First-principles data

Np3CdK4O12 (Im-3m) | DFT-r2SCAN | volume 15.4 Å³/atom
Ni21W2B6 (Fm-3m) | DFT-r2SCAN | volume 9.7 Å³/atom
ZnCuMg (P-4m2) | DFT-r2SCAN | volume 14.9 Å³/atom
Hf2CeBa3O9 (P-3m1) | DFT-r2SCAN | volume 15.5 Å³/atom
BaYAgS3 (Cmcm) | DFT-r2SCAN | volume 24.4 Å³/atom
AuRb4O (Cmcm) | r2SCAN+rVV10 | volume 40.8 Å³/atom
PtIrRh2 (R-3m) | DFT-r2SCAN | volume 14.2 Å³/atom
Ra2LaNbO6 (C2/m) | DFT-r2SCAN | volume 16.8 Å³/atom
Y2ScAs3 (P-3m1) | DFT-r2SCAN | volume 23.3 Å³/atom
TiVSi (I4/mmm) | DFT-r2SCAN | volume 14.4 Å³/atom
Zr4MnSe8 (C2/m) | DFT-r2SCAN | volume 24.1 Å³/atom
SnCu2Y (P6_3/mmc) | DFT-r2SCAN | volume 18.6 Å³/atom
BiMgRaH (P3m1) | r2SCAN+rVV10 | volume 28.0 Å³/atom
CdBa2Li2 (Immm) | DFT-r2SCAN | volume 35.6 Å³/atom
AlTlSe2 (C2/c) | r2SCAN+rVV10 | volume 27.7 Å³/atom
Al2GaSc6 (P4_2/mnm) | DFT-r2SCAN | volume 21.2 Å³/atom
MoV5Sb2 (P-4m2) | DFT-r2SCAN | volume 15.0 Å³/atom
Ga5Rh10Mn4Cr (R-3m) | DFT-r2SCAN | volume 13.7 Å³/atom
Tl2GeBrCl3 (I4mm) | r2SCAN+rVV10 | volume 30.3 Å³/atom
Ag2TeSe2S (Cc) | r2SCAN+rVV10 | volume 23.7 Å³/atom
Ca4Ta2O9 (P63/m) | DFT-r2SCAN | volume 13.9 Å³/atom
KZn4As3 (R-3m) | DFT-r2SCAN | volume 21.8 Å³/atom
Cu4RhCa (F-43m) | DFT-r2SCAN | volume 14.1 Å³/atom
NbAgK2O4 (I-4) | DFT-r2SCAN | volume 17.9 Å³/atom